Computed values

optB88-vdW//rev-vdW-DF2 run on atomic O adsorbate on the TaSi2(10-12) surface with Si termination (remark: the same calculation in rev-vdW-DF2 missed its lab check; the surface itself rearranges) finished: energy of formation from H2O(g) and H2(g) = -1.65 eV
r²SCAN + transition-state theory run on H interstitial in amorphous In-Ga-O (In:Ga = 3:1), avg. over sites (remark: a learned potential made the glass; not checked against measurements; in r2SCAN it would probably ionise first at some sites) finished: lg(k/s⁻¹) for the lowest-barrier H jump from metal to metal at 100 °C in charge state -1 = 3.4, lg(k/s⁻¹) for the lowest-barrier H jump from metal to metal at 250 °C in charge state -1 = 6.1, lg(k/s⁻¹) for the lowest-barrier H jump from metal to metal at 400 °C in charge state -1 = 7.6
r²SCAN+rVV10 run on Co (0001), bare, reaction Ru(C6H6)(chd) → Ru(chd)* + C6H6* (Ru(C6H6)(chd) = (benzene)(1,3-cyclohexadiene)ruthenium), 0.84 nm² of surface per supercell (remark: this method missed its lab check on barriers; a higher saddle may lie on the way; crowded by its periodic images; the adsorbed molecule has a nearly broken bond; the saddle may be that of another motion) finished: ΔE‡ (from the adsorbed state) = 0.79 eV
HSE06 on r²SCAN geometries run on In2O3 in the amorphous state, O atom (bonded to 4 In at 2.22 to 2.38 Å), no defects, quench #1 (remark: such values missed their lab check; a learned potential made the glass) finished: ¹⁷O quadrupole coupling constant (C_Q) = -2.36 MHz
PBEsol (partly with r²SCAN force constants) + T-matrix and Boltzmann transport run on wurtzite AlN, P replacing N, q = +1, spin 1/2, defects at 1×10²⁶ m⁻³, phonon-electron scattering omitted, mean over crystal directions (remark: the same calculation in r2SCAN missed its lab check on dopants that give free carriers; the defect's scattering is probably a little low; leaves out scattering by the defect's spin or reorientation; sensitive to a small gap between the defect's levels) finished: κL (300 K, defect IFC perturbation only) = 97.3 W/mK
DFT (r2SCAN) run on C at the Σ3 (111)[1-10] symmetric tilt grain boundary in fcc Cu, most stable site, one solute atom per 0.66 nm² finished: distance from the C solute to the nearest Cu atom = 1.91 angstrom, Bader charge on the C solute atom = -1.01 e, volume of the Voronoi polyhedron around the C solute = 6.9 Å^3
ωB97M-V/SMD//B3LYP-D4 with no outer waters run on aqueous species Ni(H2PO4)(H2O)5⁺, octahedral, triplet, ligand bound by 1 phosphoryl O, protonated at phosphoryl O ×2; ligand, in any protonation state: phosphate finished: Wiberg bond order from Ni to the ligand's phosphoryl O = 0.19, WBI_min(Ni–OH2) = 0.16, maximum nickel–water bond order (Wiberg) = 0.17
RPBE on rescaled rev-vdW-DF2 geometries run on W in place of one N atom 0.8 Å below the N-terminated ε-TaN(10-11) surface, structural relaxation displaces tungsten from the site (remark: the same calculation in rev-vdW-DF2 missed its lab check on pure metals) finished: substitution energy (W taken from solid W, N returned to gaseous NH3 minus 3/2 H2) = 2.97 eV
PBEsol ΔSCF on r²SCAN+rVV10 geometries run on Ru(0001)-(2×2) with 0.25 ML of O in hcp sites, surface Ru atom (bonded to H, O and 9 Ru; 1.1 Å below the adsorbate-free surface's top heavy atom; one of 2 alike) beside reacted BH3 (split into BH2 (on O and Ru) and H (on Ru)), surface concentration Γ = 0.99 nm⁻² (remark: its lab check passed, but had no case like this; other products may be lower) finished: binding energy of the Ru 3d5/2 photoemission line (zero at the Fermi level, calibrated using one measured line) = 279.97 eV, Ru 3d5/2 core-level shift with respect to the substrate line = -0.02 eV
DFT (r2SCAN) run on cassiterite (O2Sn), S replacing O, charge 0, atom: O with 3 Sn at 2.03 to 2.10 Å, 2.8 Å from the defect finished: ground-state Bader charge of O = -1.29 e, O Bader charge variation ΔQ with respect to the perfect lattice = 0.00 e
CCSD(T)//ωB97X-D3(BJ) run on loss of F⁻ from CFBr2 on gas-phase electron attachment to leave neutral CBr2 (remark: not checked against measurements) finished: thermochemical reaction threshold ΔE(0 K) = 0.78 eV
r²SCAN on HSE06 geometries run on alpha-Al2O3, H-Ge pair (H_i–Ge_Al), charge +1, spin 1/2, about C1 symmetry, nucleus: O with 1 H at 0.99 Å and 3 Al at 1.90 to 2.08 Å, 2.45 Å from the atom with the most spin (remark: this charge is never the stable one; in a test radical the isotropic part was over 25% off the all-electron value) finished: isotropic ¹⁷O HFCC = -90.7 MHz, A_dip(¹⁷O) (A∥ = A_iso + 2A_dip) = -3.20 MHz
HISS run on low-density amorphous InGaZnO4 (mass density 5.24 g/cm³) containing an O_i defect, where the defect of charge 0 is a peroxide species, first O coordinated to Ga at 1.86 Å and In at 2.18 Å, second to Zn at 2.02 Å and In at 2.18 Å (remark: a learned potential made the glass; not checked against measurements, and a related check on crystals missed; a single hole may be bound too weakly; one site in one model) finished: (-/0) acceptor level below the conduction band = 0.87 eV, (2-/-) double acceptor level below the conduction band = 1.60 eV, acceptor ionization energy (-/0) = 2.49 eV, (2-/-) double acceptor level above the valence band = 1.75 eV
HISS run on O-deficient site (V_O) with added N close to the a-Al2O3/a-InGaZnO4 interface, within non-crystalline Al2O3, 0.6 Å from interface no. 1 (remark: one site in one model; a metastable level in HSE06; includes a wider rearrangement of the stack; its depth differs with its charge; the same calculation in HSE06 missed its lab check) finished: ε(+1/0) − E_VBM, a-InGaZnO4 = 2.20 eV
r²SCAN-D4/SMD//B3LYP-D4 run on H2O2 + Si(OH)3(NHSiH3) → SiH3(NH2) + Si(OH)3(OOH) (in water), un-ionized molecules at 1 M in pure water, without explicit solvation (remark: checked against only a few measurements) finished: reaction free energy at 25 °C = -18.6 kJ mol⁻¹
DFT (r2SCAN) run on wurtzite OZn in P6_3mc, Sn-Sn pair (Sn_Zn–Sn_Zn), charge +2, atom: Sn with 4 O at 2.02 to 2.15 Å, part of the defect finished: ground-state Bader charge of Sn = 1.90 e